First-principles data

211 MAX phase Ta2AlC, -2.4% biaxial strain in the (10-10) plane / SCAN+rVV10 / density of states within about 0.2 eV of the Fermi level: 0.293 states/eV per atom / energy relative to the unstrained cell: 21.17 meV/atom / mean in-plane stress, positive in tension: -10.28 GPa
Pt2AgGa (I4/mmm) / r²SCAN-L / density of states within about 0.2 eV of the Fermi level: 0.261 states/eV per atom / mean Fermi velocity: 9.999 10⁵ m/s